Computed values

amorphous InGaZnO4 cooled from the melt at 270 K/ps, O atom (bonded to 1 In, 1 Ga and 2 Zn; 3.40 Å from the defect) at an O vacancy (charge +2; the missing O was bonded to 1 Ga and 2 Zn; nearest metals Ga at 2.0 Å, Ga at 3.0 Å, Zn at 3.0 Å, Zn at 3.0 Å and Ga at 3.1 Å) by LAK on r2SCAN geometries (remark: such values missed their lab check; a learned potential made the glass; includes a lasting rearrangement of the glass; the sign means little, as η is near 1) → C_Q(¹⁷O) 1.63 MHz